We ran HISS on Hf4AuZn (Cmmm, No. 65) and found that its near-Fermi-level density of states (DOS, window half-width ≈ 0.2 eV) is 0.415 states/eV per atom.
We ran DFT (r2SCAN) on BaSnSeO6 (P312) and found that its average electron effective mass is 0.52 m_0.
We ran DFT (r2SCAN) on KNaCd2Bi2 (P4mm, No. 99) (on the lattice of KNaMg2Bi2) and found that its near-Fermi-level density of states (DOS, window half-width ≈ 0.2 eV) is 0.060 states/eV per atom.
We ran PET-OMAD-S (machine-learned potential) on Sc2RuNi (P4/mmm, No. 123) and found that its isotropic shear modulus μ (Hill approximation) is 54.47 GPa, its aggregate Young's modulus Y (VRH) is 142.3 GPa, its elastic stiffness coefficient c11 is 219.0 GPa, its elastic stiffness coefficient c12 is 79.19 GPa, its elastic stiffness coefficient c13 is 77.13 GPa and its elastic stiffness coefficient c33 is 199.3 GPa.